Simulation summary

Task: estimate the N12 result for Sn2SSe2Te [Imm2, No. 44].
Answer: theoretical band gap 0.00 eV

Task: estimate the HSE06 result for YScIn2N4 [P4mm].
Answer: theoretical band gap 1.61 eV

Task: estimate the MS0 result for a PtRuTa2(100) slab [I4/mmm, No. 139] (4.0 Å film).
Answer: theoretical band gap 0.00 eV

Task: estimate the HSE06 result for a (100)-cut slab of InAg5Au4 (about 7 Å thick (on the ordered crystal's own axes), with Li for the outermost Ag).
Answer: theoretical band gap 0.00 eV

Task: estimate the HSE06 result for a BaO6Cl2(010) slab [Fdd2, No. 43] (13.3 Å film).
Answer: theoretical band gap 7.13 eV

Q: What does HSE06 give for an In2Mg2Ca2Ba(11-20) slab [R-3m, No. 166] (7.6 Å film)?
A: The theoretical band gap is 0.00 eV.

Q: What does HSE06 give for HfFeMnSi2 [I-4m2, No. 119]?
A: The theoretical band gap is 0.00 eV.

Q: What does HSE06 give for an AcSCl(110) slab [F-43m, No. 216] (7.4 Å film)?
A: The theoretical band gap is 3.85 eV.

Task: estimate the HSE06 result for a Fe7Mn(100) slab [I4/mmm, No. 139] (3.9 Å film).
Answer: theoretical band gap 0.00 eV

Task: estimate the HSE06 result for a PbCa4Te5(100) slab [I4/mmm, No. 139] (6.7 Å film).
Answer: theoretical band gap 0.33 eV

Q: What does HISS+SOC give for Rh4CoRuMoTa [Amm2, No. 38]?
A: The theoretical band gap is 0.00 eV.

Task: estimate the r2SCAN+SOC result for an AlCuNb(110) slab [I4mm, No. 107] (4.1 Å film).
Answer: theoretical band gap 0.00 eV